Simulation summary

When the (001) surface of orthorhombic HfNbNi6 in #25 is calculated with DFT-r2SCAN (remark: on the first side of (001), with the saddle 0.16 eV below the gas), the r2SCAN E_act for surface dissociation of H2O (gas-phase initial state) is 0.00 eV. When the (010) surface of orthorhombic HfZrIr in #62 is calculated with DFT-r2SCAN (remark: on (010), with the saddle 0.84 eV below the gas), the r2SCAN E_act for surface dissociation of H2O (gas-phase initial state) is 0.00 eV. We ran DFT-r2SCAN on the (02-21) surface of rhombohedral Ti7Sn4 in #166 (remark: on (02−21)) and found that its r2SCAN E_act for surface dissociation of H2O (gas-phase initial state) is 0.00 eV. When the (201) surface of tetragonal V2FeB2 in #127 is calculated with DFT-r2SCAN (remark: on (201), with the saddle 0.29 eV below the gas), the r2SCAN E_act for surface dissociation of H2O (gas-phase initial state) is 0.00 eV. When the (102) surface of stannite-type Cu2HgSnTe4 is calculated with DFT-r2SCAN (remark: on (102), O next to Sn, H to Te), the r2SCAN E_act for surface dissociation of H2O (gas-phase initial state) is 0.36 eV, the ΔE‡_diss(H2O*, r²SCAN) is 1.03 eV, the transition-state (TS) energy for H2O splitting at the r2SCAN level is 0.361 eV and the r2SCAN final-state (FS) energy of H2O split into neighbouring adsorbates is 0.09 eV. We ran DFT-r2SCAN on the (10-10) surface of hexagonal LuNi5 in #191 (remark: on the LuNi side of (10−10), with the saddle 0.78 eV below the gas) and found that its r2SCAN E_act for surface dissociation of H2O (gas-phase initial state) is 0.00 eV. We ran DFT-r2SCAN on the (010) surface of orthorhombic VO in #59 (remark: on (010), next to V) and found that its r2SCAN E_act for surface dissociation of H2O (gas-phase initial state) is 0.15 eV, its ΔE‡_diss(H2O*, r²SCAN) is 0.89 eV, its transition-state (TS) energy for H2O splitting at the r2SCAN level is 0.15 eV and its r2SCAN final-state (FS) energy of H2O split into neighbouring adsorbates is -1.28 eV. When the (001) surface of orthorhombic Ti3W2Re3 in #71 is calculated with DFT-r2SCAN (remark: on the first side of (001), with the saddle 0.48 eV below the gas), the r2SCAN E_act for surface dissociation of H2O (gas-phase initial state) is 0.00 eV. When the (01-11) surface of trigonal TiTaN in #156 is calculated with DFT-r2SCAN (remark: on the TaN side of (01−11), with the saddle 0.64 eV below the gas), the r2SCAN E_act for surface dissociation of H2O (gas-phase initial state) is 0.00 eV. When the (001) surface of triclinic Mn13Ge2 in #2 is calculated with DFT-r2SCAN (remark: on (001), with the saddle 0.27 eV below the gas), the r2SCAN E_act for surface dissociation of H2O (gas-phase initial state) is 0.00 eV. When the (10-12) surface of hexagonal ErAgSn in #186 is calculated with DFT-r2SCAN (remark: on the Sn side of (10−12), with the saddle 0.89 eV below the gas), the r2SCAN E_act for surface dissociation of H2O (gas-phase initial state) is 0.00 eV. When the (210) surface of orthorhombic TiGe in #62 is calculated with DFT-r2SCAN (remark: on (210), with the saddle 0.05 eV below the gas), the r2SCAN E_act for surface dissociation of H2O (gas-phase initial state) is 0.00 eV. When the (101) surface of tetragonal ZrIn in #123 is calculated with DFT-r2SCAN (remark: on (101), with the saddle 0.40 eV below the gas), the r2SCAN E_act for surface dissociation of H2O (gas-phase initial state) is 0.00 eV.